Calculated properties

Sc₂SnN, thin film exposing the (112̄0) face, approximately 10 Å thick, indexed in the ordered unit cell, with Lu on the outermost Sc sites by DFT-PBEsol -> mean distance to the nearest neighbour 2.367 Å, height between the outermost atoms 8.329 Å, distance from a replaced site to the nearest atom of the rest of the film 2.130 Å
NbRu2Al (P4/mmm), (110) surface, 8.7 Å film by DFT-r2SCAN -> mean distance to the nearest neighbour 2.592 Å, distance between the film's outermost nuclei 6.736 Å, shortest distance between two atoms 2.531 Å
Ru₄Pt₃(110) (I4/mmm), 3.8 Å thick layer by DFT-r2SCAN -> mean distance to the nearest neighbour 2.519 Å, distance between the film's outermost nuclei 1.997 Å, shortest distance between two atoms 2.433 Å
YPt₂Sn(101̄0) (P6₃/mmc), 3.9 Å thick layer by DFT-r2SCAN -> mean distance to the nearest neighbour 2.674 Å, distance between the film's outermost nuclei 2.458 Å, shortest distance between two atoms 2.653 Å